Simulation summary

Calculations on CaAu [Cmcm, orthorhombic] with r²SCAN yield a volume of 25.2 Å³/atom.